First-principles data

Cd4SSe2Te (P4mm)
functional: PET-MAD-S 1.6 (machine-learned potential)
lowest q = 0 optical phonon frequency ν_opt (minus sign if imaginary): 28.60 cm^-1

InGa3Te3Se (P3m1), -1.5% biaxial strain in the (0001) plane
functional: r²SCAN+D3(BJ)
lowest q = 0 optical phonon frequency ν_opt (minus sign if imaginary): 16.41 cm^-1

InAsS (P21/m), +1.6% uniaxial strain along [100]
functional: LDA
lowest q = 0 optical phonon frequency ν_opt (minus sign if imaginary): 31.31 cm^-1

CdZn2STe2 (I-4m2), +3% uniaxial strain along [001]
functional: HSE06
lowest q = 0 optical phonon frequency ν_opt (minus sign if imaginary): 41.68 cm^-1